wurtzite Zn0.67Mg0.33O doped with Ge (4.17% of cation sites), charge-compensated by cation vacancies (4.17% of cation sites), stress-free, one quasi-random Zn28Mg16Ge2O48 cell, uniform polarization reversal through the layered hexagonal structure | DFT-PBEsol (remark: not checked against measurements) | ΔE_sw (switching barrier) 30.6 meV per formula unit | E_reversed − E_initial (dopants fixed in place) -2.9 meV per formula unit | spontaneous polarization P_s (half the switched charge along c) 79.3 μC/cm²
monoclinic ZrO2 [P21/c], C on O's site next to Nb on Zr's site, in its lowest form at each charge | DFT-r2SCAN (remark: the supercell may bias an open shell's anisotropy; not checked against measurements) | lowest of the three principal elastic dipole components, charge -2, Fermi level pinned to the VBM (positive = lattice dilation) 1.8 eV | intermediate principal value of the elastic dipole tensor (positive = expansive) for charge state -2, Fermi level at the VBM 3.6 eV | largest principal value of the elastic dipole tensor in charge state -2 with the Fermi level at the VBM (positive for lattice expansion) 12.0 eV